TeSe3 in P4/mmm, +1.6% uniaxial strain along [001]
functional: r2SCAN
average Poisson strain: -0.490 %

InMo4Se8 in F-43m, +1.5% uniaxial deformation along [110]
functional: PBEsol
remark: doubtful: the cells may differ in a second way, such as a distortion that only some of them made, so their differences needn't come from the stated change
average Poisson strain: -0.565 %

Nb3Ta3Ti2C4 in P3m1, -0.5% uniaxial deformation along [0001]
functional: r2SCAN
average Poisson strain: 0.087 %

GaAlAsSb in P3m1, +1% uniaxial strain along [1-100]
functional: PBE
average Poisson strain: -0.258 %